{"formula": "baddeleyite-type HfO2", "case": "Te substitutional on O (Te_O), charge +1, spin 1/2, on the O site with 3 Hf at a mean 2.08 Å, about C1 symmetry, nucleus: Hf with 6 O at 2.02 to 2.26 Å and 1 Te at 2.93 Å, 2.93 Å from the atom with the most spin", "xc": "HSE06 hybrid DFT", "remark": "this charge is never the stable one; the isotropic part lacks core polarization", "isotropic hyperfine coupling constant of ¹⁷⁷Hf [MHz]": 12.7, "¹⁷⁷Hf anisotropic hyperfine parameter b (A∥ = a + 2b) [MHz]": 1.77}